Calculated properties

AgPtLa2Mg4(010) surface in Amm2, 8.8 Å thin film by r²SCAN+SOC → DOS within ~0.2 eV of E_F 0.678 states/eV per atom
Al3CuAu2Hf3(10-10) surface in P-62m, 5.8 Å thin film by DFT-PBEsol → DOS within ~0.2 eV of E_F 0.888 states/eV per atom
ZnAgPdBa, (11-20) film, about 9 Å thick, with gold in place of the outermost silver by DFT-PBEsol → DOS within ~0.2 eV of E_F 0.375 states/eV per atom
Ti4HfC5(100) surface in I4/m, 10.3 Å thin film by r²SCAN+D3(BJ)+SOC → DOS within ~0.2 eV of E_F 0.158 states/eV per atom